Calculated properties

SbAsO4 in P21/m / rev-vdW-DF2 / magnetization M 0.0 μB/atom
ScNiIr<sub>6</sub> in Fm-3m, cubic / PBEsol / magnetization M 0.0 μB/atom